Bi$_2$AlGaO$_6$ in #8 by SevenNet-0 (machine-learned potential) → E$_f$ -1.8 eV atom⁻¹
NaAlHfPbO$_6$ in #146 by DFT (r2SCAN) → E$_f$ -2.5 eV atom⁻¹
Ti$_2$Cu$_3$Ag in #187 by DFT (r2SCAN) → E$_f$ 0.0 eV atom⁻¹
HfTaSe2Te2 in P2/m by LAK (remark: doubtful: it includes the strain energy of another functional's geometry) → E$_f$ -0.8 eV atom⁻¹
Cs$_2$PbCl$_6$ in #164 by hybrid DFT (HSE06) → E$_f$ -1.4 eV atom⁻¹
Hf2GaGe3 in R-3m by optB88-vdW → E$_f$ 0.1 eV atom⁻¹
InGaY$_4$Sb$_6$ in #8 by DFT (r2SCAN) → E$_f$ -0.7 eV atom⁻¹
Sr3OS2 in P-3m1 by DFT (r2SCAN) → E$_f$ -2.5 eV atom⁻¹
SnPtS$_2$Te$_2$ in #10 by DFT-LDA (remark: doubtful: it relaxed to a cell whose proportions differ from the given one's by over 8%) → E$_f$ -0.4 eV atom⁻¹
InGa$_3$P$_2$Sb$_2$ in #6 by AM05 (remark: doubtful: it includes the strain energy of another functional's geometry) → E$_f$ -0.1 eV atom⁻¹
HfZrGeP in #160 by LAK → E$_f$ -0.9 eV atom⁻¹
HfFe4Au in F-43m by SCAN+rVV10 → E$_f$ -0.2 eV atom⁻¹
Ca$_2$Mg$_2$Au$_4$AlGa in #21 by DFT (r2SCAN) → E$_f$ -0.7 eV atom⁻¹
SnGe3STe3 in Pm by DFT (r2SCAN) → E$_f$ -0.1 eV atom⁻¹
Ca$_2$RhCuN in #123 by r2SCAN+D3(BJ)-ATM → E$_f$ -0.5 eV atom⁻¹
TaFeIrZn in F-43m by hybrid DFT (HSE06) (remark: doubtful: it includes the strain energy of another functional's geometry) → E$_f$ -0.3 eV atom⁻¹
CdRuF6 in R-3 by DFT-LDA → E$_f$ -2.2 eV atom⁻¹
Sn$_7$Ge$_4$Si in #156 by DFT (r2SCAN) → E$_f$ 0.1 eV atom⁻¹
InZrLu₂O in P4/mmm, no. 123 by DFT (PBEsol) → E$_f$ -1.3 eV atom⁻¹
NaICl in P1 by hybrid DFT (HSE06) → E$_f$ -1.2 eV atom⁻¹
ZrInSn in #63 by DFT (r2SCAN) → E$_f$ -0.4 eV atom⁻¹
HfZr$_3$Ni$_2$ in #99 by AM05 → E$_f$ -0.3 eV atom⁻¹
GaAl$_3$As$_3$Sb in #38 by hybrid DFT (HSE06) → E$_f$ -0.5 eV atom⁻¹
ScNiSn in F-43m by DFT (r2SCAN) → E$_f$ -0.7 eV atom⁻¹
TaNbPt$_4$Al$_6$ in #139 by PET-OMat-S (machine-learned potential) → E$_f$ -0.7 eV atom⁻¹
SnGeC$_6$ in #156 by hybrid DFT (HSE06) → E$_f$ 1.3 eV atom⁻¹
GaAl$_3$Sb$_3$As in #25 by hybrid DFT (HSE06) → E$_f$ -0.3 eV atom⁻¹
Ca3SrTa2O9 in P63/m by DFT (r2SCAN) → E$_f$ -3.3 eV atom⁻¹
Fe$_5$Al$_3$ in #229 by hybrid DFT (HSE06) → E$_f$ -0.1 eV atom⁻¹
Na3AsSe4 in I-43m by PET-OMAD-S+D3(BJ) (machine-learned potential) → E$_f$ -0.7 eV atom⁻¹
Li$_2$ZrF$_6$ in #162 by r2SCAN+D3(BJ) → E$_f$ -3.7 eV atom⁻¹
HgZnSn$_2$Sb$_4$ in #82 by rVV10 (remark: doubtful: it includes the strain energy of another functional's geometry) → E$_f$ 0.0 eV atom⁻¹